Calculated properties

## ordered Ge0.6Si0.4 in I4_1/amd, neutral silicon-on-germanium antisite defect (next to 4 Ge), 30-site supercell, μ_Ge at the Ge-rich limit
r²SCAN results
defect formation enthalpy ΔHf: -0.01 eV

## Cs3Ag3P2 in R-3m, neutral hydrogen at an interstitial site, pure-element reservoirs, 32-atom supercell
r²SCAN+SOC results
remark: doubtful: it includes the strain energy of another functional's geometry
defect formation enthalpy ΔHf: 1.21 eV

## CaLa2O4 in Fd-3m, neutral Ca vacancy, 28-atom cell, from the pure elements
MACE-MPA-0 (machine-learned potential) results
defect formation enthalpy ΔHf: 6.68 eV

## YZrSe3 in P-1, neutral yttrium-site vacancy, pure-element reservoirs, 30-atom supercell
TM results
remark: doubtful: it includes the strain energy of another functional's geometry
defect formation enthalpy ΔHf: 3.58 eV

## Cs5AuO2Se in P4/mmm, neutral selenium-site vacancy, pure-element reservoirs, 36-atom supercell
HSE06 results
remark: doubtful: it includes the strain energy of another functional's geometry
defect formation enthalpy ΔHf: 4.01 eV

## L12 MnPd3 in Pm-3m, neutral palladium-on-manganese antisite defect, 32-site supercell, μ_Mn at the Mn-rich limit
PET-OMat-S (machine-learned potential) results
defect formation enthalpy ΔHf: 1.30 eV

## Al5BN3As3 in P3m1, neutral boron-on-aluminum antisite defect (site 1 of 5), pure-element reservoirs, 48-atom supercell
HSE06 results
remark: doubtful: it includes the strain energy of another functional's geometry
defect formation enthalpy ΔHf: 4.24 eV

## In2NP in P3m1, neutral hydrogen at an interstitial site, pure-element reservoirs, 32-atom supercell
PBEsol results
defect formation enthalpy ΔHf: -0.12 eV

## Cs2AgAs in Cmcm, neutral silver-site vacancy, pure-element reservoirs, 32-atom supercell
HSE06 results
remark: doubtful: it includes the strain energy of another functional's geometry
defect formation enthalpy ΔHf: 1.47 eV

## TaIrSi in Pnma, neutral silicon-site vacancy, pure-element reservoirs, 24-atom supercell
r²SCAN+D3(BJ)-ATM results
remark: doubtful: it includes the strain energy of another functional's geometry
defect formation enthalpy ΔHf: 3.73 eV

## HfVMo14 in Cmmm, neutral molybdenum-site vacancy (site 6 of 6), pure-element reservoirs, 32-atom supercell
PBEsol results
defect formation enthalpy ΔHf: 3.20 eV

## Ti5GeSi2 in Fmmm, neutral Ge-on-Ti antisite (14-fold site), 32-atom cell, from the pure elements
PBEsol results
remark: doubtful: it relaxed to a cell whose proportions differ from the given one's by over 8%
defect formation enthalpy ΔHf: 1.80 eV

## Nb5W3 in P4/mmm, neutral Nb vacancy (site 1 of 3), 32-atom cell, Nb-rich
HSE06 results
remark: doubtful: it includes the strain energy of another functional's geometry
defect formation enthalpy ΔHf: 5.54 eV

## HfRhPdSn in F-43m, neutral Sn-on-Rh antisite, 32-atom cell, from the pure elements
SevenNet-l3i5 (machine-learned potential) results
defect formation enthalpy ΔHf: 1.47 eV

## ordered Ge0.0625Si0.9375 in Amm2, neutral native silicon interstitial, 32-site supercell, μ_Si at the Si-rich limit
SevenNet-0 (machine-learned potential) results
defect formation enthalpy ΔHf: 2.46 eV

## CaCuF6 in R-3, neutral hydrogen at an interstitial site, pure-element reservoirs, 32-atom supercell
HSE06 results
remark: doubtful: it includes the strain energy of another functional's geometry
defect formation enthalpy ΔHf: -4.21 eV